Q: What does DFT-r2SCAN give for tetragonal Au1 Ga2 La1 Zn1 (I-4m2)?
A: The 3d-projected electron count per Zn site in the occupied bands is 9.9, the band center ε_3d − E_F of occupied Zn states is -7.40 eV, the 4s-projected electron count per Ga site in the occupied bands is 1.2, the band center ε_4s − E_F of occupied Ga states is -6.66 eV, the 4p-projected electron count per Ga site in the occupied bands is 2.6 and the band center ε_4p − E_F of occupied Ga states is -2.71 eV.

Task: estimate the DFT-r2SCAN result for Y3Ru2Au (P4/mmm).
Answer: 4d-projected electron count per Y site in the occupied bands 2.1, band center ε_4d − E_F of occupied Y states -2.05 eV, 4d-projected electron count per Ru site in the occupied bands 7.5, band center ε_4d − E_F of occupied Ru states -1.66 eV, 5d-projected electron count per Au site in the occupied bands 9.6 and band center ε_5d − E_F of occupied Au states -5.11 eV

Q: What does r²SCAN+rVV10 give for K2MgP2S6 (P21/c)?
A: The 3p-projected electron count per K site in the occupied bands is 6.0, the normalized first moment of the occupied K 3p projected density of states about the VBM is -12.80 eV, the 3p-projected electron count per P site in the occupied bands is 2.9, the 3p-projected electron count per S site in the occupied bands is 4.8 and the normalized first moment of the occupied S 3p projected density of states about the VBM is -1.98 eV.

Task: estimate the DFT-r2SCAN result for orthorhombic Ba2 Pd1 Si1 (Amm2).
Answer: 5p-projected electron count per Ba site in the occupied bands 6.0, band center ε_5p − E_F of occupied Ba states -14.16 eV, 4d-projected electron count per Pd site in the occupied bands 9.5, band center ε_4d − E_F of occupied Pd states -3.05 eV, 3p-projected electron count per Si site in the occupied bands 3.8 and band center ε_3p − E_F of occupied Si states -1.71 eV

Q: What does DFT-r2SCAN give for tetragonal Al1 Hf2 Pd9 (P4/mmm)?
A: The 5d-projected electron count per Hf site in the occupied bands is 2.7, the band center ε_5d − E_F of occupied Hf states is -3.18 eV, the 4d-projected electron count per Pd site in the occupied bands is 9.3, the band center ε_4d − E_F of occupied Pd states is -3.03 eV, the 3p-projected electron count per Al site in the occupied bands is 1.9 and the band center ε_3p − E_F of occupied Al states is -3.90 eV.

Q: What does DFT-r2SCAN give for Sr3(AsO4)2 (P21/c)?
A: The 4s-projected electron count per As site in the occupied bands is 0.5, the normalized first moment of the occupied As 4s projected density of states about the VBM is -7.27 eV, the 4p-projected electron count per As site in the occupied bands is 1.2, the normalized first moment of the occupied As 4p projected density of states about the VBM is -3.83 eV, the 2p-projected electron count per O site in the occupied bands is 5.1 and the normalized first moment of the occupied O 2p projected density of states about the VBM is -1.54 eV.

Q: What does r²SCAN+U give for AgFeF5 (C2/c)?
A: The 4d-projected electron count per Ag site in the occupied bands is 9.3, the normalized first moment of the occupied Ag 4d projected density of states about the VBM is -1.98 eV, the 3d-projected electron count per Fe site in the occupied bands is 5.5, the normalized first moment of the occupied Fe 3d projected density of states about the VBM is -5.65 eV, the 2p-projected electron count per F site in the occupied bands is 5.7 and the normalized first moment of the occupied F 2p projected density of states about the VBM is -2.86 eV.

Task: estimate the DFT-r2SCAN result for orthorhombic Al1 Ba1 Cu2 Ga2 (Cmcm).
Answer: 4p-projected electron count per Ga site in the occupied bands 2.7, band center ε_4p − E_F of occupied Ga states -2.95 eV, 3p-projected electron count per Al site in the occupied bands 2.6 and band center ε_3p − E_F of occupied Al states -3.42 eV

Q: What does DFT-r2SCAN give for rhombohedral Li4 S8 Sc1 Y3 (R-3m)?
A: The 4d-projected electron count per Y site in the occupied bands is 1.8, the 3d-projected electron count per Sc site in the occupied bands is 1.6, the 3p-projected electron count per S site in the occupied bands is 4.9 and the normalized first moment of the occupied S 3p projected density of states about the VBM is -1.83 eV.

Q: What does DFT-r2SCAN give for Ni2PdSn4 (R-3m)?
A: The 5p-projected electron count per Sn site in the occupied bands is 2.6 and the band center ε_5p − E_F of occupied Sn states is -3.57 eV.

Q: What does r²SCAN+rVV10 give for triclinic Al1 Ga1 Se1 Te3 Zn1 (P1)?
A: The 3d-projected electron count per Zn site in the occupied bands is 10, the normalized first moment of the occupied Zn 3d projected density of states about the VBM is -6.83 eV, the 4s-projected electron count per Ga site in the occupied bands is 1.1, the normalized first moment of the occupied Ga 4s projected density of states about the VBM is -6.99 eV, the 4p-projected electron count per Ga site in the occupied bands is 1.9 and the 3p-projected electron count per Al site in the occupied bands is 1.8.

Q: What does DFT-r2SCAN give for La2B3C2 (P2/m)?
A: The 5d-projected electron count per La site in the occupied bands is 1.8, the band center ε_5d − E_F of occupied La states is -2.73 eV, the 4f-projected electron count per La site in the occupied bands is 0.2, the band center ε_4f − E_F of occupied La states is -1.78 eV, the 2p-projected electron count per B site in the occupied bands is 2.3 and the band center ε_2p − E_F of occupied B states is -4.52 eV.

Q: What does DFT-r2SCAN give for monoclinic Ba2 F7 La1 (P21/c)?
A: The 5p-projected electron count per Ba site in the occupied bands is 5.9, the normalized first moment of the occupied Ba 5p projected density of states about the VBM is -8.27 eV, the 5d-projected electron count per La site in the occupied bands is 0.9, the normalized first moment of the occupied La 5d projected density of states about the VBM is -1.79 eV, the 4f-projected electron count per La site in the occupied bands is 0.2 and the normalized first moment of the occupied La 4f projected density of states about the VBM is -1.10 eV.

Q: What does DFT-r2SCAN give for tetragonal Ga1 Sr2 Zn7 (P-4m2)?
A: The 3d-projected electron count per Zn site in the occupied bands is 10, the band center ε_3d − E_F of occupied Zn states is -7.39 eV, the 4s-projected electron count per Ga site in the occupied bands is 1.7, the band center ε_4s − E_F of occupied Ga states is -6.16 eV, the 4p-projected electron count per Ga site in the occupied bands is 3.4 and the band center ε_4p − E_F of occupied Ga states is -2.47 eV.

Q: What does DFT-r2SCAN give for trigonal In1 La1 O6 Te1 (P-31c)?
A: The 2p-projected electron count per O site in the occupied bands is 4.9 and the normalized first moment of the occupied O 2p projected density of states about the VBM is -1.92 eV.

Task: estimate the r²SCAN+rVV10 result for cubic Bi1 La1 Pd1 (F-43m).
Answer: 5d-projected electron count per La site in the occupied bands 2.1, normalized first moment of the occupied La 5d projected density of states about the VBM -2.38 eV, 4f-projected electron count per La site in the occupied bands 0.2, normalized first moment of the occupied La 4f projected density of states about the VBM -2.33 eV, 4d-projected electron count per Pd site in the occupied bands 9.3 and normalized first moment of the occupied Pd 4d projected density of states about the VBM -3.24 eV